{"formula": "Na6AsPS8", "sg": "Pm, no. 6", "case": "ε_[001] = -1%, uniaxial", "xc": "DFT-r2SCAN", "longest P bond length in the first coordination shell [angstrom]": 2.047, "average transverse strain [%]": 0.474}
{"formula": "ordered PtGeTe0.5Se0.5", "sg": "P21, no. 4", "case": "ε_[010] = +2%, uniaxial", "xc": "evGW0@r²SCAN", "calculated minimum direct band gap [eV]": 1.396}
{"formula": "Mo-Au compound MoAu5", "sg": "P-62m, no. 189", "xc": "DFT-PBEsol", "average DOS within approximately ±0.2 eV of the Fermi level [states/eV per atom]": 0.514, "spin polarisation of the electronic states near the Fermi level [%]": 15.90, "Voigt–Reuss–Hill shear modulus [GPa]": 54.16, "polycrystalline Young's modulus (Hill) [GPa]": 148.5, "single-crystal elastic constant C11 [GPa]": 294.6, "single-crystal elastic constant C12 [GPa]": 166.7}
{"formula": "BeSnPBi", "sg": "Cc, no. 9", "xc": "DFT-PBEsol", "average DOS within approximately ±0.2 eV of the Fermi level [states/eV per atom]": 0.049, "Voigt–Reuss–Hill shear modulus [GPa]": 34.12, "polycrystalline Young's modulus (Hill) [GPa]": 85.73, "VRH Poisson's ratio": 0.256, "polycrystalline longitudinal sound velocity [km/s]": 4.064, "transverse acoustic velocity vT in polycrystalline form [km/s]": 2.326}